Computed values

According to r²SCAN, Al at the Σ13 (510)[001] symmetric tilt grain boundary in bcc Mo (one impurity atom per 0.76 nm²) (remark: this method missed its lab check) has a segregation energy from a substitutional site in bulk Mo (negative if bound) (most stable site) of -0.31 eV.